## Pt2AgZn (space group Pmmm), neutral Zn-on-Pt antisite, under +1% of biaxial strain in the (100) plane ({100} on the underlying tetragonal axes), 32-atom cell, from the pure elements
PBEsol results
formation energy E_f: -0.47 eV